Simulation summary

r2SCAN+D3(BJ) predicts that silver replacing strontium (4-fold site) in HfSrO3 (space group Cmcm) (substitution level 1/8) has a net spin magnetic moment per cell of 1 Bohr magnetons and a largest local magnetic moment (spin contribution) of 0.337 Bohr magnetons. TPSS predicts that neutral hydrogen in an interstitial position in CrV6Ge (space group Pm-3) (32-atom simulation cell) has a N(E) within ~0.4 eV of E_F of 0.897 states/eV per atom. PBEsol predicts that the (11-20) surface of KRhF6 (space group R-3) (3.7 Å film) has a magnetization M of 0.25 Bohr magnetons per atom. HSE06 gives a (11-20) slab of LiCsTeCl6 (space group P312) (6.6 Å thick layer) a VBM depth below vacuum of 7.31 eV. HSE06 gives a neutral Se-on-S antisite in Pb7S6Se (space group R-3) (28-atom cell, from the pure elements) a formation energy of -0.03 eV. HSE03 gives a (101) slab of tetragonal rutile VO2 (9.5 Å thick layer) a magnetization M of 0.33 Bohr magnetons per atom. r2SCAN predicts that beryllium replacing silicon in CrB-type ScSi (with 8.33% beryllium) has a cell parameter a of 3.983 Å, a length of lattice vector b of 9.880 Å, a lattice constant c of 3.663 Å, an average distance from the dopant site to its 2 nearest neighbors of 2.256 Å and a lattice volume change on a per-atom basis of -0.371 %. PBEsol gives a (010) slab of Co2MoTi3Si3 (space group Amm2) (21.5 Å thick layer) an E_vac − E_F of 4.16 eV. rev-vdW-DF2 predicts that a neutral lanthanum-on-aluminum antisite in Al2ScLa (space group Fm-3m) (supercell size: 64 atoms, reference: pure elements) (remark: doubtful: it includes the strain energy of another functional's geometry) has a formation energy of 1.55 eV. HSE06+D3(BJ) gives NbZr2Te6 (space group C2/m) a calculated E_gap of 0.00 eV. HISS gives Ga2Ce (space group P6/mmm) (remark: doubtful: the cells may be in different spin or electronic states, so their differences needn't come from the stated change) a N(E) within ~0.4 eV of E_F of 0.395 states/eV per atom, a spin polarisation in the vicinity of the Fermi level of -2.41 % and a largest local magnetic moment (spin contribution) of 0.991 Bohr magnetons. HSE06 predicts that a (111) slab of L12 Al3Zr (7.1 Å thick layer) has an E_vac − E_F of 4.57 eV. As measured, Al3Zr (phase not stated) has a work function of 3.31 eV (1400 K, approximate). r2SCAN gives NiFeSe4 (space group P21/c) a magnetization M of 0.30 Bohr magnetons per atom. SCAN+rVV10 gives CuMgP (space group P63mc) (remark: doubtful: it includes the strain energy of another functional's geometry) an enthalpy of formation of -0.46 eV per atom. N12 gives SrBa2B2O6 (space group C2/m) a mean atomic volume of 14.4 A^3/atom. r2SCAN predicts that arsenic replacing sulfur (next to 3 Cu and 1 Ge) in Cu2GeS3 (space group Imm2) (substitution level 1/15) has a cell parameter a of 3.736 Å, a length of lattice vector b of 11.17 Å, a lattice constant c of 5.317 Å, an average distance from the dopant site to its 4 nearest neighbors of 2.329 Å and a lattice volume change on a per-atom basis of 0.989 %. BEEF-vdW gives a neutral Ca vacancy (site 2 of 3) in Ca5Pd4Au (space group P4/mmm) (40-atom cell) a N(E) within ~0.4 eV of E_F of 0.377 states/eV per atom. r2SCAN+D3(BJ) gives bismuth replacing tungsten in ordered W0.25Mo0.75Se1.75Te0.25 (space group P3m1) (substitution level 1/4) a cell parameter a of 3.382 Å, a lattice constant c of 26.13 Å, an average distance from the dopant site to its 6 nearest neighbors of 2.733 Å and a lattice volume change on a per-atom basis of 2.524 %. LDA (VWN) predicts that LaRh3In4 (space group Im-3m) (remark: doubtful: it includes the strain energy of another functional's geometry) has an alloy formation enthalpy from the Pm-3m parent compounds RhIn and LaIn of 531.2 meV/atom. r2SCAN predicts that Na3Fr2I5 (space group C2/m) has an enthalpy of formation of -1.67 eV per atom. EV93 gives arsenic replacing titanium (site 2 of 2) in D024 Pd3Ti (space group P63/mmc) (with 8.33% arsenic) (remark: doubtful: the average over energy may be far from the value at the Fermi level itself, and can even change the other way) a N(E) within ~0.4 eV of E_F of 0.434 states/eV per atom. PBEsol gives bismuth replacing arsenic (next to 6 Zr) in ordered Hf0.25Zr0.75Sb0.5As0.5 (space group P3m1) (substitution level 1/8) an energy of substitution of 2.42 eV. PBEsol gives a neutral Hg vacancy (next to 1 S and 3 Te) in Hg2Zn4STe5 (space group Cm) (36-atom cell) a calculated width of the largest electronic gap close to E_F of 0.394 eV and a calculated HOMO-LUMO energy gap ΔE_HL of 0.000 eV. GAM gives CaMg2Zn9 (space group C2/m) a N(E) within ~0.4 eV of E_F of 0.272 states/eV per atom. r2SCAN gives the (010) surface of RbSb (space group P21/c) (14.3 Å film) an E_vac − E_F of 2.98 eV. PBEsol gives ordered In0.5Ga0.5S (space group C2/c) an electron effective mass m* of 0.30 m_e. r2SCAN predicts that antimony replacing arsenic (site 2 of 2) in ordered La4As2.5P0.5 (space group I-4) (with 10% antimony) has a cell parameter a of 9.216 Å, a lattice constant c of 9.290 Å, an average distance from the dopant site to its 8 nearest neighbors of 3.303 Å and a lattice volume change on a per-atom basis of 1.612 %. HSE06 gives a (11-20) slab of Cu2BaSe2 (space group P-3m1) (6.3 Å thick layer) a surface energy γ of 0.28 J/m^2. PBEsol predicts that a neutral ruthenium-on-silver antisite in AlAgRuTi (space group I-4m2) (supercell size: 36 atoms, reference: pure elements) has a formation energy of -1.72 eV. PBEsol gives a neutral carbon self-interstitial in Zr6CN2 (space group P-31m) (supercell size: 27 atoms, reference: pure elements) a formation energy of -2.16 eV. LAK predicts that B1 ScS has a N(E) within ~0.4 eV of E_F of 0.542 states/eV per atom. HSE06 gives Sn16Ga2Ag9 (space group Cm) (two dopants in close proximity) a N(E) within ~0.4 eV of E_F of 0.345 states/eV per atom.